{"formula": "bare (001)-oriented monoclinic HfO2 surface", "case": "ordered monolayer of the carboxylic acid C12H24O3 (R-COOH → RCOO* + H*, R = 11-hydroxyundecyl, H* on a surface anion), 3.79 molecules per nm², 1 per cell", "xc": "rev-vdW-DF2", "remark": "not checked against measurements; the surface may rebuild to a lower form; includes a rearrangement of the surface", "grafting energy per molecule from the vapour onto the ungrafted surface (favourable when negative) [eV]": -3.32, "reaction energy per unit area relative to the uncoated surface and gas-phase molecules (negative = favorable) [eV/nm²]": -12.6}
{"formula": "bare (-111)-oriented monoclinic ZrO2 surface", "case": "ordered monolayer of the phosphonic acid C11H25O4P (R-PO(OH)2 → RPO3H* + H*, R = 11-hydroxyundecyl, H* on a surface anion), 4.51 molecules per nm², 2 per cell", "xc": "rev-vdW-DF2", "remark": "not checked against measurements; a proton has passed between the heads, so the equation gives their average form", "grafting energy per molecule from the vapour onto the ungrafted surface (favourable when negative) [eV]": -3.46, "reaction energy per unit area relative to the uncoated surface and gas-phase molecules (negative = favorable) [eV/nm²]": -15.6}
{"formula": "bare RuAl(110) surface", "case": "ordered monolayer of the carboxylic acid C3H6O2 (R-COOH → RCOO* + ½ H2, R = ethyl), 5.32 molecules per nm², 2 per cell", "xc": "BEEF-vdW on rev-vdW-DF2 geometries", "remark": "not checked against measurements; r2SCAN+rVV10's magnetism here may be an artefact", "grafting energy per molecule from the vapour onto the ungrafted surface (favourable when negative) [eV]": -1.15, "φ (uncoated substrate) [eV]": 4.91}
{"formula": "adsorbate-free θ-phase TaN(0001) with Ta as the top layer", "case": "ordered monolayer of the phosphonic acid C10H6F17O3P (R-PO(OH)2 → RPO3H* + ½ H2, R = 1H,1H,2H,2H-perfluorodecyl), 3.84 molecules per nm², 2 per cell", "xc": "optB88-vdW on rev-vdW-DF2 geometries", "remark": "not checked against measurements; the uncoated surface has a lower, rebuilt form; a head's P has sunk onto the metal, so it's no plain phosphonate; a packing that reacted further is lower, so the layer may not last; a proton has passed between the heads, so the equation gives their average form", "grafting energy per molecule from the vapour onto the ungrafted surface (favourable when negative) [eV]": -4.63}
{"formula": "bare RuO2(110) surface", "case": "ordered monolayer of the sulfonic acid C8H18O3S (R-SO3H → RSO3* + H*, R = octyl, H* on a surface anion), 2.55 molecules per nm², 1 per cell", "xc": "optB88-vdW on rev-vdW-DF2 geometries", "remark": "not checked against measurements; r2SCAN+rVV10's magnetism here may be an artefact; without spin, though the layer may be magnetic", "grafting energy per molecule from the vapour onto the ungrafted surface (favourable when negative) [eV]": -4.02}
{"formula": "Ni(111) (clean surface)", "case": "ordered monolayer of the amine C8H19N (R-NH2 → RNH2*, R = octyl), 5.5 molecules per nm², 2 per cell", "xc": "optB88-vdW on rev-vdW-DF2 geometries", "remark": "not checked against measurements; not every molecule is bonded to the surface", "grafting energy per molecule from the vapour onto the ungrafted surface (favourable when negative) [eV]": -1.68}
{"formula": "clean rutile SnO2 (110) surface", "case": "ordered monolayer of the phosphonic acid C6H7O3P (R-PO(OH)2 → RPO3H* + H*, R = phenyl, H* on a surface anion), 2.33 molecules per nm², 1 per cell", "xc": "r²SCAN+rVV10 on rev-vdW-DF2 geometries", "remark": "not checked against measurements; sensitive to the slab's thickness; protons moved, so the layer isn't quite the equation's product", "grafting energy per molecule from the vapour onto the ungrafted surface (favourable when negative) [eV]": -4.49}
{"formula": "Ru(10-10) (clean surface)", "case": "ordered monolayer of the phosphonic acid C12H27O3P (R-PO(OH)2 → RPO3H* + ½ H2, R = dodecyl), 3.49 molecules per nm², 2 per cell", "xc": "optB88-vdW on rev-vdW-DF2 geometries", "remark": "not checked against measurements", "grafting energy per molecule from the vapour onto the ungrafted surface (favourable when negative) [eV]": -3.77}